Calculated properties

perovskite rubidium manganese fluoride by r²SCAN+rVV10 => net magnetization 0.00 Bohr magnetons per atom
ZrPd2Cd (Fm-3m) by r²SCAN => calculated VBM–CBM gap 0.00 eV